First-principles data

formula  symmetry  method  remark  hole effective mass m_h* harmonically averaged over directions [m₀]
Ca2 Cr1 Nb1 O6  P21/c  DFT-r2SCAN  not the ground state; doubtful  4.072